First-principles data

With optB86b-vdW, we obtain for monoclinic indium monoselenide (space group C2/m) (remark: doubtful: it includes the strain energy of another functional's geometry) a ΔHf of -0.47 eV per atom. In the lab, InSe (rhombohedral, R3m) shows a formation enthalpy of -118 kJ/mol, or -0.6115 eV/atom (298 K). Calculations on TaPd4 (space group I4/m) with MACE-MPA-0 (machine-learned potential) yield a ΔHf of -0.42 eV per atom. Calculations on LaAu3Al2 (space group P6/mmm) with RPA@r²SCAN yield a ΔHf of -0.58 eV per atom. Calculations on ZrTiSe2S2 (space group P2/m) with optB88-vdW (remark: doubtful: it includes the strain energy of another functional's geometry) yield a ΔHf of -1.53 eV per atom. Calculations on Zn3Pb2S4Se (space group I-4m2) with SevenNet-l3i5+D3(BJ) (machine-learned potential) yield a ΔHf of -0.61 eV per atom. With r²SCAN+D3(BJ), we obtain for AlGaSe2Te (space group R3m) a ΔHf of -0.64 eV per atom. With SevenNet-l3i5+D3(BJ) (machine-learned potential), we obtain for SrCd2Cl6 (space group C2/m) a ΔHf of -1.64 eV per atom. With r²SCAN, we obtain for Ag4Sn (space group R-3m) a ΔHf of 0.11 eV per atom. Calculations on LiBi (space group Pm-3m) with SevenNet-l3i5 (machine-learned potential) yield a ΔHf of -0.35 eV per atom. Calculations on Ga5Al3P8 (space group Amm2) with GGA-PBEsol yield a ΔHf of -0.47 eV per atom. Calculations on MgZnO2 (space group Pmmn) with r²SCAN yield a ΔHf of -2.30 eV per atom. Calculations on BaBi2In2O7 (space group R32) with SCAN+rVV10 (remark: doubtful: it includes the strain energy of another functional's geometry) yield a ΔHf of -1.65 eV per atom.